Formula & Case & Functional & Remark & Result \\
\hline
bare (111) face of copper & reaction RuCpEt(CO)2 → Ru(C5H5)Et(CO)* + CO* (RuCpEt(CO)2 = dicarbonyl(cyclopentadienyl)(ethyl)ruthenium) at a full inhibitor layer of aniline (bound by aniline → C6H6N* + ½ H2; 5.4 per nm²), less one molecule per cell,, at a gas pressure of 10 Pa, in a 1.48 nm² simulation cell & transition-state theory on rev-vdW-DF2//r²SCAN+rVV10 & not checked against measurements; a lower path may exist; a surface atom is drawn up, over an unknown barrier; from a constrained structure, not a true saddle; the final products' energy is unknown; the inhibitors move aside, over an unknown barrier; with estimated vibrations & log10 of the net rate per site in s⁻¹ at 150 °C, ignoring competing reactions -38.1; log10 of the net rate per site in s⁻¹ at 250 °C, ignoring competing reactions -31.2; log10 of the net rate per site in s⁻¹ at 350 °C, ignoring competing reactions -26.4 \\
amorphous SiO2 with 4.1 OH per nm² & reaction C2H6ClSi* + H2 → C2H7ClSi + H* at a full inhibitor layer of dichlorodimethylsilane (bound by SiMe2Cl2 + H* → SiC2H6Cl* + HCl; 2.8 per nm²), 1.45 nm² cell, gas at 10 Pa & transition-state theory on r²SCAN+rVV10 & this method missed its lab check on layers' densities and losses; one patch of a glass that a learned potential made; the slab has a lower form & Arrhenius parameter E$_a$ for the rate constant from the adsorbed state at 250 °C 2.51 eV; log₁₀ of the Arrhenius prefactor for the surface reaction starting from the adsorbed state, in s⁻¹, at 250 °C 9.9; log10 of the first-order rate constant for reaction of the adsorbed species, in s⁻¹, at 250 °C -14.3; log k$_b$ (base 10, backward reaction, s⁻¹) at 250 °C -2.1; log10 of the reactive sticking probability at 250 °C -27.2 \\
O-terminated TiN(111) with 1 ML O on the sites of the next N layer and H on 1/3 of the O atoms & reaction Mo(C6H6)2 → Mo(C6H6)* + C6H6, 0.93 nm² surface unit cell & optB88-vdW//r²SCAN+rVV10 & not checked against measurements; a structure isn't fully relaxed & E(adsorbed products) − E(separated reactants) -0.62 eV; net reaction energy with reactants and products at infinite separation -0.03 eV; desorption energy of the gaseous by-product 0.59 eV \\
amorphous HfO$_2$ with 6.7 OH/nm² & HfCl4 adsorbed on a full inhibitor layer of octylphosphonic acid (bound by OctPO3H2 + OH* → PC8H17O3* + H* + H2O; 5.0 per nm²), 1.19 nm² surface unit cell & HSE06-D3(BJ)//r²SCAN+rVV10 & not checked against measurements; one patch of a glass that a learned potential made; the reference layer relaxed to a lower form & molecular adsorption energy, E(surface + molecule) − E(surface) − E(molecule) -0.42 eV \\